First-principles data

formula	symmetry	system	method	result
Mo₂Fe(001) surface	Fmmm	19.3-Å-thick slab	vdW-DF2	average DOS within approximately ±0.2 eV of the Fermi level 0.859 states/eV per atom; spin polarization near the Fermi level 2.47 %; maximum spin magnetic moment on a single atom 2.285 Bohr magnetons
Zn₄TeSSe₂	Pm	-	PBEsol	polycrystalline longitudinal sound velocity 4.354 km s⁻¹; vt (polycrystal) 2.295 km s⁻¹; θD^el 269.0 K
anti-ThCr2Si2-type La₂BiO₂(100) surface	-	8.2-Å-thick slab	PBE	average DOS within approximately ±0.2 eV of the Fermi level 0.312 states/eV per atom
CuAu-ordered Ga2AsSb	P-4m2	Sn substituting for Sb, 25% Sn	PBEsol	cell length a 4.147 Å; unit-cell parameter c 5.937 Å; average distance from the dopant site to its 4 nearest neighbors 2.583 Å; relative variation of the volume per atom -0.163 %
Cu5NiAl2	Pn-3m	-	EAM (force field)	volume 13.1 Å3/atom
CaZn₂Ge₂(100) surface	P4/nmm	6.3-Å-thick slab	PBEsol	calculated VBM–CBM gap 0.00 eV
HfZr₂N₃	P2₁/m	-	MACE-MPA-0 (machine-learned potential)	polycrystalline shear modulus in the Voigt-Reuss-Hill approximation 130.1 GPa; aggregate Young's modulus Y (VRH) 334.0 GPa
WGeSi	I4mm	neutral Ge vacancy (V_{Ge}), cell size N_atoms = 27	PBEsol	mean radial displacement of the defect's first coordination shell (positive outward) -0.036 Å; displacement d_max of the most displaced host atom 0.221 Å